Simulation summary

Calculations on a Sr vacancy in tetragonal ordered Sr$_{0.5}$Ca$_{0.5}$O (I4$_1$/amd) with r2SCAN with HSE06 band edges yield a no. of unpaired electrons for defect charge -1 of 1 and a no. of unpaired electrons for defect charge -2 of 0.00.
With HSE06, we obtain for triclinic CuGeF$_6$ (111) (P$\bar{1}$) (top layer F, then 2 F, from the bulk band edges) an ionization potential (IP) of 10.21 eV.
With r2SCAN+rVV10, we obtain for a dilute Mn impurity in NaCl-type PrAs (remark: it replaces Pr; with a chemical potential of -3.55 eV for the replaced atom) an E$_{sol}$ relative to the pure solute element of 0.94 eV.
With r2SCAN, we obtain for the (10-1) surface of Ba2P6O17 (P21) (ending in O (out of BaO) over half a plane of O, half a plane of O, P, O, Ba (out of BaO) and O, from the bulk band edges) an ionization potential (IP) of 9.16 eV.